The etch step (*Si)2(*SiBr)SiBr + Br2(g) → (*Si)(*SiBr)SiBr2 + *SiBr (Br2 breaking the Si-Si back bond) on Si(100)-(2×1), with one Br on each dimer atom (1.18 nm² cell) was studied in r2SCAN+rVV10, where its length of the new Si-Br bond in the product (shorter of two) equals 2.27 Å and its length of the new Si-Br bond in the product (longer of two) equals 2.29 Å.